At the r2SCAN+rVV10 level, one CH4 molecule in SiO₂ (amorphous, densified) (at rest in the lowest-energy site of one cell, centered 2.91 Å from the nearest atom of the pristine glass, shortest contact H–O 2.46 Å) (remark: the glass is a bond-switching model) shows an atoms-in-molecules (AIM) net molecular charge of 0.01 e, a bond length (maximum over the molecule's bonds) of 1.090 angstrom, a max. atomic displ. (host atoms) of 0.12 angstrom and a glass-network distortion energy ΔE_dist of 0.03 eV.